Compound	Symmetry	Functional	Remark	Formation energy from the elements [eV atom⁻¹]
Co4Pt3Mn2	C2/m	DFT-HSE06	doubtful: it includes the strain energy of another functional's geometry	-0.29
Mg3ScNi4	P4/mmm	BLYP	doubtful: it includes the strain energy of another functional's geometry	-0.34
Hf3ZrTi4As4	Amm2	DFT-PBEsol	-	-0.99
Ru4CoAl5	P4/mmm	N12	-	-0.66
Co2Pd2Ni3	Imm2	PET-OMat-S (machine-learned potential)	-	0.04
TiTa2Nb2	C2/m	PET-OMat-S (machine-learned potential)	-	0.01
Ba2MgBi2	Ibam	DFT-HSE06	-	-0.99
BaMg	P4/mmm	DFT-r2SCAN	-	-0.05
HfIrGe	P63mc	optB88-vdW	doubtful: it includes the strain energy of another functional's geometry	-0.69
In4SeS3	P1	vdW-DF3-opt2	doubtful: it includes the strain energy of another functional's geometry	-0.58
Mg2Mo3O8	P63mc	DFT-HSE06	doubtful: this method may have relaxed the cell to another structure than the given one	-2.20
Ca2Co4Ge3P	P4mm	GAM	doubtful: it includes the strain energy of another functional's geometry	-0.16